the gas-phase dissociation LiCp → Li + Cp by r2SCAN-D4//ωB97X-D3(BJ) (remark: not checked against measurements) -> BDE at 0 K 3.47 eV